InSbSeTe₂, 2D sheet / PBE / lowest zone-centre optic mode frequency (negative when imaginary) 32.10 cm^-1
chalcopyrite AgInS2 (I-42d) / optB88-vdW / lowest zone-centre optic mode frequency (negative when imaginary) 32.45 cm^-1